DFT results

Task: estimate the transition-state theory on HSE06-D3(BJ)//r2SCAN+rVV10 result for the reaction O-H* + O-SiCl3* → (O)2SiCl2* + HCl (later ligand exchange; following O-H* + SiCl4 → O-SiCl3* + HCl; the grafted Si is bonded to one O of the surface) on hydroxylated α-Al2O3(0001), with 15.3 bridging OH per nm² (1.37 nm² cell) (remark: r2SCAN+rVV10 missed its lab check on barriers; the products lie above the transition state).
Answer: log10[k(100 °C)/s⁻¹] 5.4, log10[k(200 °C)/s⁻¹] 6.8, log10[k(300 °C)/s⁻¹] 7.6 and log10[k(400 °C)/s⁻¹] 8.3

Q: What does ωB97M-V//ωB97X-D3(BJ) give for CrI2⁻(g) → CrI⁻(g) + I(g) (remark: not checked against measurements; a ground state's spin is unsure)?
A: The dissociation energy (T = 0 K) is 4.08 eV.

Task: estimate the ωB97M-V/SMD//B3LYP-D4 result for the first transition state in the aqueous cleavage of the Si-N bond of Si(NH2)2F-NHSiH3 (a cluster model of silicon nitride) by NH2OH (by its O) (3 further explicit waters, etchant at 1 mol/L, associative path; at this point: Si-O forms).
Answer: Wiberg bond order between the central Si and the leaving N 0.79, charge of the central Si in Knizia's intrinsic atomic orbital scheme 1.85 e, IAO charge on the leaving N -1.19 e and Si-O Wiberg bond order (forming bond) 0.08

Q: What does RPBE give for indium at the cobalt position neighboring a vacant cobalt site (In_Co–Va_Co) in fluorite-type cobalt disilicide (at the lowest point of the migration energy curve) (remark: not checked against measurements)?
A: The V_rel is 13.0 Å3.

Task: estimate the GGA-PBEsol result for interstitial nitrogen (N_i) in gold (Au) (at the lowest point of the migration energy curve) (remark: this method missed its lab check).
Answer: V_rel 12.7 Å3

Q: What does LC-ωPBE-D3(BJ)/SMD//B3LYP-D4 give for the aqueous cleavage of the In-O bond of In(OH)2(H2O)-OSn(OH)3 (a cluster model of an oxide of In, Ga, Zn or Sn, such as IGZO or ITO) by H2O2 (keeping its O-O bond) (explicit solvation by 3 further H2O, 1 mol dm⁻³ etchant, mechanism in which the metal first coordinates the new ligand) (remark: this method missed its lab check; the change with temperature is unreliable; the metal has fewer neighbors than in many solids, so may react far more easily than its film; the metal may hold too few waters; ωB97M-V's barriers on metals are below measured ones; forms with a further bridge, which can be much lower, were left out)?
A: The log10(k_Eyring/s⁻¹) per bond at 80 °C with 1 mol/L etchant is 6.8.

Q: What does r2SCAN+rVV10 give for vacancy-compensated Sc-doped Pca2₁ Hf0.5Zr0.5O2, Sc on 12.5% of cation sites and vacancies on 3.12% of O sites (σ = 0, Hf14Zr14Sc4O62 SQS (one configuration), homogeneous P reversal through Pbcm, O anions traversing the metal planes) (remark: this method missed its lab check; real films switch at far lower fields)?
A: The intrinsic E_c from the steepest slope of the path (forward) is 18.8 MV/cm and the theoretical intrinsic coercivity from the steepest slope of the polarization-reversal path, backward is 19.4 MV/cm.

Task: estimate the transition-state theory on rev-vdW-DF2//r2SCAN+rVV10 result for tetrakis(dimethylamido)hafnium adsorbed on a full inhibitor layer of butylphosphonic acid (bound by BuPO3H2 + OH* → PC4H10O3* + H2O; 3.4 per nm²), less one molecule per cell, on amorphous SiO2 with 4.1 OH per nm² (1.45 nm² cell, gas at 10 Pa) (remark: not checked against measurements; one patch of a glass that a learned potential made; the slab has a lower form; with estimated vibrations).
Answer: log10 of the equilibrium fractional coverage by the intact molecule at 250 °C, ignoring reactions -7.3

Q: What does transition-state theory on rev-vdW-DF2//r2SCAN+rVV10 give for (diisopropylamino)silane adsorbed on a full inhibitor layer of aniline (bound by aniline → C6H6N* + ½ H2; 2.6 per nm²), less one molecule per cell, on clean molybdenum (110) surface (1.54 nm² surface unit cell) (remark: not checked against measurements; with estimated vibrations)?
A: The Arrhenius activation energy E_a,des for desorption of the intact molecule, T = 250 °C is 3.17 eV, the log10 of the molecular desorption rate constant in s⁻¹ at 150 °C is -19.1, the log10 of the molecular desorption rate constant in s⁻¹ at 250 °C is -11.8 and the log10 of the molecular desorption rate constant in s⁻¹ at 350 °C is -7.0.

Q: What does DD-RSH-CAM give for bromine at the oxygen position (Br_O) in rutile titanium(IV) oxide?
A: The nearest-neighbour Br–Ti distance, charge state +1 is 2.39 Å, the off-center distance of the Br dopant, charge state +1 is 0.34 Å, the nearest-neighbour Br–Ti distance, charge state 0 is 2.39 Å and the off-center distance of the Br dopant, charge state 0 is 0.37 Å.

Q: What does r²SCAN give for interstitial H in amorphous InGaZnO4 (cooling rate of 270 × 10¹² K/s) (independent structural model 2 with 168 atoms) (remark: a learned potential made the glass; not checked against measurements; the RPA puts such levels lower in energy)?
A: The conduction band minimum minus the (+1/-1) transition level from the lowest formation energy over sites in each charge state (only the hydride included for -1) is -1.03 eV.

Q: What does r2SCAN+rVV10 give for pseudomorphic Ti on Al(111) (1 monolayer)?
A: The WF is 4.44 eV, the d_min between first-ML atoms and substrate Al is 2.77 Å, the magnitude of the Hirshfeld spin moment per top-layer atom is 1.34 μ_B and the d-band centre of the outermost atomic layer, referenced to the Fermi energy is 1.24 eV.

Task: estimate the rev-vdW-DF2 result for an ordered monolayer of the carboxylic acid C9H18O2 (R-COOH → RCOO* + ½ H2, R = octyl) on bare Ta(110) substrate (4.35 molecules/nm², 1 per cell) (remark: this kind of calculation missed its lab check; such changes were mostly too negative; a carboxylate has bent over, and binds through its carbon too).
Answer: Φ_coated − Φ_uncoated -1.61 eV

Task: estimate the B2GP-PLYP-D3(BJ)//ωB97X-D3(BJ) result for the ionizing collision of an electron with a free MgO molecule yielding Mg + O⁺ + 2e (remark: not checked against measurements).
Answer: thermochemical onset at 0 K 15.88 eV

Task: estimate the RPBE on r2SCAN+rVV10 geometries result for one V atom on suspended single-layer h-BN with a double vacancy (remark: not checked against measurements; leaving the opening costs more).
Answer: penetration barrier through the sheet from the landing site 0.62 eV

Q: What does ωB97M-V//ωB97X-D3(BJ) give for gaseous B(vinyl)2 (name: divinylboron) (remark: not checked against measurements)?
A: The ionisation energy (vertical) is 6.26 eV, the adiabatic ionization energy (AIE) is 6.17 eV, the vertical electron affinity is 0.11 eV, the EA_ad is 0.53 eV and the anion VDE is 0.85 eV.

Task: estimate the RPBE on rescaled rev-vdW-DF2 geometries result for Ta-doped stepped Ru(10-15) (one substitutional dopant in the top plane) (remark: the same calculation in rev-vdW-DF2 missed its lab check on pure metals).
Answer: Ta-for-Ru substitution energy vs. solid tantalum and ruthenium -0.83 eV and E_seg (vs. equivalent site 3.9 Å deep, negative when this site is preferred) 0.05 eV

Q: What does r2SCAN-D4//ωB97X-D3(BJ) give for gaseous InBr3(SMe2) (name: tribromo(dimethyl sulfide)indium) (remark: not checked against measurements)?
A: The ionisation energy (vertical) is 9.26 eV, the vertical electron affinity is 0.45 eV, the EA_ad is 1.73 eV and the anion VDE is 2.67 eV.

Q: What does GGA-PBEsol give for anatase-phase TiO2 in which 2 La and 1 W replace Ti atoms in a cell of 8 formula units (most favorable arrangement found, P1 symmetry, no external stress, a ≤ b in the ideal anatase frame) (remark: not checked against measurements; the anatase cell is probably only metastable; the anatase cell is partly reconstructed)?
A: The lattice parameter a is 3.793 Å, the length of lattice vector b is 3.923 Å, the cell length c is 10.817 Å, the V_f.u. is 39.50 Å3 and the largest deviation of α, β or γ from 90° is 10.2 °.

Q: What does r2SCAN with spin–orbit coupling give for orthorhombic NbNiP (No. 62) (relaxed using the r2SCAN functional, b the shortest axis and c the longest)?
A: The ρλ along the a axis at constant λ is 43.0 ×10⁻¹⁶ Ω m², the ρ₀λ product along b (constant mean free path approximation) is 44.9 ×10⁻¹⁶ Ω m², the ρ₀λ product along c (constant mean free path approximation) is 38.3 ×10⁻¹⁶ Ω m² and the resistivity-mean free path product ρλ in the constant-λ approximation (from the orientationally averaged conductivity) is 41.9 ×10⁻¹⁶ Ω m².

Q: What does HSE06 (relaxed in HSE06) give for oxygen vacancy in amorphous Ga–Zn–O (Ga:Zn = 1:1) (remark: a learned potential made the glass; not checked against measurements; the RPA puts such levels lower in energy)?
A: The site-to-site standard deviation of the +2/0 thermodynamic transition level is 0.43 eV, the site-to-site variation (standard deviation) of the +2/0 level, after any energetically favourable hop at each charge is 0.35 eV and the σ[ε(+2/0)] over sites, both charges kept on one site is 0.35 eV.

Q: What does r²SCAN give for fluorine at the oxygen position neighboring magnesium at the zinc position (F_O–Mg_Zn) in zinc monoxide (ZnO) (charge state +1)?
A: The avg. Bader charge (3 O sites, 2.4 Å from defect center) is -1.36 e, the avg. Bader charge (2 Zn sites, 2.7 Å from defect center) is 1.27 e, the Bader atomic charge at a single Zn site (distance to defect centre: 2.8 Å) is 1.27 e, the Bader atomic charge at a single O site (distance to defect centre: 3.0 Å) is -1.28 e, the Bader atomic charge at a single Zn site (distance to defect centre: 3.4 Å) is 1.28 e and the avg. Bader charge (2 O sites, 3.4 Å from defect center) is -1.27 e.

Q: What does optB88-vdW//r2SCAN+rVV10 give for an inhibitor layer of hexanethiol (bound by HexSH → C6H13S* + ½ H2) on clean tungsten (110) surface (1.48 nm² surface unit cell) (remark: r2SCAN+rVV10 missed its lab check on layers' densities and losses)?
A: The differential reaction energy per molecule between coverages of 0 and 0.7 nm⁻² is -2.78 eV, the differential reaction energy per molecule between coverages of 0.7 and 1.3 nm⁻² is -2.98 eV, the differential reaction energy per molecule between coverages of 1.3 and 2 nm⁻² is -2.88 eV, the differential reaction energy per molecule between coverages of 2 and 2.7 nm⁻² is -2.89 eV, the differential reaction energy per molecule between coverages of 2.7 and 3.4 nm⁻² is -2.54 eV and the differential reaction energy per molecule between coverages of 3.4 and 4 nm⁻² is -3.05 eV.

Q: What does LAK on r2SCAN geometries give for an O atom (bonded to 2 In and 1 Ga; 3.07 Å from the defect) at interstitial H (charge +1; as a hydroxyl; nearest metals In at 2.4 Å, Ga at 2.5 Å, Ga at 2.6 Å, Ga at 2.8 Å and Ga at 3.0 Å) in amorphous In-Ga-Zn-O (In:Ga:Zn = 1:4:1) (remark: such values missed their lab check; a learned potential made the glass)?
A: The ¹⁷O NMR quadrupolar coupling parameter C_Q is 4.79 MHz.